We ran PBEsol on AlN (uniaxial strain ∥ [11-20]: +0.8%) and found that its mean transverse strain is -0.208 %.